Calculated properties

a T-phase (P42/nmc) HfO2 (101) film with 6 layers of metal ions and vacuum on both sides (indexed on a 3.6 × 3.6 × 5.2 Å cell, bare, doped with 2 Al for Hf and 1 O vacancy per 45 Å² cell, dopants in the outermost cation layer) was studied in r2SCAN on r2SCAN+rVV10 geometries (remark: the same calculation in r2SCAN+rVV10 missed its lab check; the doped film is only metastable; the doped film is only metastable with the dopants in the middle), where its segregation energy from the film's middle (negative if favorable) equals -0.690 eV per Al.
Within PBEsol on r2SCAN+rVV10 geometries, a T-phase (P42/nmc) ZrO2 (101) film with 6 layers of metal ions and vacuum on both sides (indexed on a 3.6 × 3.6 × 5.2 Å cell, bare, doped with 1 Al for Zr and 1 interstitial H per 45 Å² cell, dopants in the second cation layer) (remark: the same calculation in r2SCAN+rVV10 missed its lab check; the doped film is only metastable with the dopants in the middle) is found to have a segregation energy from the film's middle (negative if favorable) of -0.492 eV per Al.